DFT results

DFT-LDA run on Zr4C2NO in Cmmm (remark: doubtful: it includes the strain energy of another functional's geometry) finished: mixing energy relative to Zr4C3O and Zr4N3O in the Cmmm structure = -10.99 meV atom⁻¹